First-principles data

Within r2SCAN, amorphous Ta-Si-Al-Ti (24 at.% Si, 21 at.% Al and 21 at.% Ti, balance Ta) (remark: a learned potential made the glass) is found to have a mass per unit volume of 8.586 g/cm³, an average CN of 12.0, an average bond length of 2.840 Å and an energy of formation from the elements of -0.305 eV atom⁻¹.